First-principles data

Mo2Se3Te5V2 (space group Pm, no. 6), isolated sheet, 2 layers; LDA; density of states within about 0.2 eV of the Fermi energy 0.505 states/eV per atom
Hf2S6Sn (space group C2/m, no. 12), isolated sheet, 2 layers; HSE06@PBE; conduction band minimum below the vacuum level 5.18 eV
PbTe (space group P6_3/mmc, no. 194), (010) face, 15.5 Å film; r²SCAN; IP 4.86 eV; vs experimental value: PbTe (Fm-3m): ionisation energy 4.9 eV (photoemission threshold)
beta-Sn, (100) face, 8.7 Å film; PBE+SOC; vacuum work function 4.08 eV; vs experimental value: work function 4.4 eV ((100) face)